Calculated properties

RhSe2 (Pnma), (101) surface by PET-MAD, on structures that it relaxed and DFT didn't (remark: on (101), C next to Rh, H to Rh and Se) => barrier to splitting gaseous CH4 by a learned potential, which relaxed the structures 0.98 eV, barrier to splitting adsorbed CH4 by a learned potential, which relaxed the structures 1.19 eV, transition-state energy for splitting CH4 by a learned potential, which relaxed the structures 0.98 eV
MnFe3Al4 (110) (I4/mmm) by PET-MAD, on structures that it relaxed and DFT didn't (remark: on the MnFeAl2 side of (110), next to Mn) => barrier to splitting gaseous CH4 by a learned potential, which relaxed the structures 0.60 eV, barrier to splitting adsorbed CH4 by a learned potential, which relaxed the structures 0.70 eV, transition-state energy for splitting CH4 by a learned potential, which relaxed the structures 0.60 eV